CaScTe2 (space group P-3m1) by DFT-r2SCAN => net spin moment 0.00 μ_B/atom
Sr3PbO (space group P63/mmc) by DFT-r2SCAN => net spin moment 0.00 μ_B/atom
KMnHTe (space group Cmcm) by r²SCAN+rVV10 => net spin moment 0.00 μ_B/atom
MgBiSb2 (space group R-3m) by r²SCAN+rVV10 => net spin moment 0.00 μ_B/atom
PbDyBi3Si3O13 (space group P3) by DFT-r2SCAN (remark: 4f moments left out) => net spin moment 0.00 μ_B/atom
Ti3PdN (space group Pm-3m) by DFT-r2SCAN => net spin moment 0.00 μ_B/atom
CaCd2Sb2 (space group P-3m1) by r²SCAN+rVV10 => net spin moment 0.00 μ_B/atom
CuBe2AlS4 (space group I-4) by DFT-r2SCAN => net spin moment 0.00 μ_B/atom